Simulation summary

At the PBEsol ΔSCF on r²SCAN+rVV10 geometries level, a surface Ga atom (bonded to 3 O, and to N of the adsorbate; 1.1 Å below the adsorbate-free surface's top heavy atom) beside the adsorbed product of the step O-Hf(NEtMe)3* + H2O → O-Hf(NEtMe)2(OH)* + HNEtMe (earlier: Hf(NEtMe)4 binds at O-H and loses NEtMe as HNEtMe) on amorphous InGaZnO4 with 6.9 OH per nm² (coverage 0.86 per nm²) (remark: its lab check passed, but had no case like this; one small patch, and a learned potential made the glass; the surface is metastable, as it has a lower form; its calibration, in a metal, may not carry over; the product may have lower forms) shows a Ga 2p3/2 core-level binding energy (CLBE, from the surface's pre-adsorption vacuum level, aligned to one measured peak) of 1121.71 eV.
At the rev-vdW-DF2//r²SCAN+rVV10 level, the reaction O-Ta(NtBu)(NEt2)2* + H2O → O-Ta(NtBu)(NEt2)(OH)* + HNEt2 (co-reactant's ligand exchange; following O-H* + Ta(NtBu)(NEt2)3 → O-Ta(NtBu)(NEt2)2* + HNEt2; the grafted Ta is bonded to one O of the surface) on amorphous Ta₂O₅ surface bearing 4.7 OH groups per nm² (1.27 nm² supercell) (remark: not checked against measurements; one patch of a glass that a learned potential made; the starting surface has a lower form) shows a pre-reaction adsorption energy, negative when bound of -0.69 eV, a reaction energy ΔE, separated reactants → separated products of -0.38 eV, a reaction energy from separated reactants to adsorbed products, before desorption of -1.11 eV and an energy required to desorb the gaseous product of 0.73 eV.